We ran r²SCAN on Ba2Ag4AuZn3 (P-4m2) and found that its Zn 3d electron count per atom (filled states) is 10 and its Zn 3d-band center vs. EF (occupied states) is -7.50 eV.
When Ca2Pt2Ga (Immm) is calculated with r²SCAN, the Pt 5d electron count per atom (filled states) is 9.2, the Pt 5d-band center vs. EF (occupied states) is -3.36 eV, the Ga 4s electron count per atom (filled states) is 1.5, the Ga 4s-band center vs. EF (occupied states) is -6.60 eV, the Ga 4p electron count per atom (filled states) is 2.6 and the Ga 4p-band center vs. EF (occupied states) is -3.07 eV.